Within r2SCAN+rVV10, Y-doped anatase TiO2 with 1 Y on the Ti sublattice and 1 Li at interstitial sites per 16 f.u. (lowest arrangement found, stress-free, space group P1) (remark: not checked against measurements) is found to have an average bond length d_av of Y of 2.169 Å, an effective coordination number (ECN) of yttrium of 5.8, an average bond length d_av of Ti of 1.947 Å, an effective coordination number (ECN) of titanium of 5.8, an average bond length d_av of Li of 1.943 Å and an effective coordination number (ECN) of lithium of 4.6.